[RPBE ΔSCF on r2SCAN+rVV10 geometries] bare (110)-oriented tungsten surface, Hf atom (in Br4Hf; bonded to 4 Br, and to 4 W of the surface) of reacted HfBr4 (split into Br2Hf (on W) and 2 × Br (on W)), surface concentration Γ = 0.88 nm⁻² (remark: its lab check passed, but had no case like this; its calibration, in a metal, may not carry over; other products may be lower; less sure for a transition metal in a compound): core-level Hf 4f7/2 binding energy (from the Fermi level, calibrated to one measured line) = 15.01 eV
[r2SCAN ΔSCF on r2SCAN+rVV10 geometries] a-HfO₂ with OH coverage of 6.7 nm⁻², surface Hf atom (bonded to 6 O, and to N of the adsorbate; 3.0 Å below the adsorbate-free surface's top heavy atom) beside reacted Hf(NMe2)4 (turned into C8H25HfN4 (with H from the slab, on Hf and O)), surface concentration Γ = 0.84 nm⁻² (remark: its lab check passed, but had no case like this; one small patch, and a learned potential made the glass; its calibration, in a metal, may not carry over; other products may be lower; less sure for a transition metal in a compound): core-level Hf 4f7/2 binding energy (from the vacuum level of the adsorbate-free surface, calibrated to one measured line) = 21.00 eV
[PBEsol ΔSCF on r2SCAN+rVV10 geometries] a-Al₂O₃ with OH coverage of 7.2 nm⁻², Hf atom (bonded to 4 Cl, and to 3 O of the surface) of intact adsorbed HfCl4, surface concentration Γ = 0.90 nm⁻² (remark: its lab check passed, but had no case like this; one small patch, and a learned potential made the glass; the surface is metastable, as it has a lower form; its calibration, in a metal, may not carry over; a bond of the surface opens; less sure for a transition metal in a compound): core-level Hf 4f7/2 binding energy (from the vacuum level of the adsorbate-free surface, calibrated to one measured line) = 21.94 eV
[r2SCAN ΔSCF on r2SCAN+rVV10 geometries] α-cristobalite SiO2(101) with 4.9 single silanols per nm², Hf atom (in C6H20GeHfN3O3; bonded to 3 N and O, and to O of the surface) of the adsorbed product of the step Ge-O-H* + Hf(NMe2)4 → Ge-O-Hf(NMe2)3* + HNMe2 (earlier: GeCl4 binds at O-H and loses Cl as HCl, then H2O replaces the grafted group's Cl with OH, releasing HCl (three times)), coverage 0.61 per nm² (remark: its lab check passed, but had no case like this; its calibration, in a metal, may not carry over; the product may have lower forms; less sure for a transition metal in a compound): core-level Hf 4f7/2 binding energy (from the vacuum level of the adsorbate-free surface, calibrated to one measured line) = 20.82 eV